Ga diffusion along the (11-21)[1-100] symmetric tilt grain boundary in hcp Ru was studied in DFT (r2SCAN) (remark: this method missed its lab check), where its Em of the substitutional Ga–Ru vacancy pair along [1-100] equals 1.46 eV and its Em of the substitutional Ga–Ru vacancy pair along [11-2-6] equals 1.48 eV.